When the band of the C-H stretch of CH3 bonded to N (the highest in wavenumber of 6 such; one mode per cell) at the reacting site after the step Hf(NMe2)4 → Hf(NMe2)3* + NMe2* on bare AlN(10-10) (0.9 nm² cell) is calculated with r²SCAN+rVV10 (remark: the product may have lower forms), the harmonic wavenumber is 3206 cm-1, the band position with Morse anharmonic correction is 3074 cm-1 and the harmonic band position after H → D exchange is 2365 cm-1.

We ran r²SCAN+rVV10 on the band of the skeletal bend at CH bonded to two C and Ru (mixed with the antisymmetric Ru-C stretch of CH bonded to two C and Ru; the higher in wavenumber of 2 such; one mode per cell) at the reacting site after the step Ru(chd)(CO)3 → Ru(chd)(CO)2* + CO (chd = 1,3-cyclohexadiene) on β-Si3N4(0001) with NH2 and NH coverages of 6.0 and 6.0 nm⁻² (1.5 nm² cell) (remark: such values missed their lab check in r2SCAN+rVV10; the product may have lower forms) and found that its harmonic wavenumber is 645 cm-1 and its harmonic band position after H → D exchange is 582 cm-1.